Simulation summary

| compound | case | method | remark | apsis of the collision at 1000 eV [Å] | apsis of the collision at 3000 eV [Å] |
|---|---|---|---|---|---|
| O + Sn system (two neutral atoms in free space) | lowest state found, impact parameter b = 0, vs. E<sub>cm</sub> | scalar-relativistic Hartree-Fock | not checked against measurements | 0.468 | 0.3017 |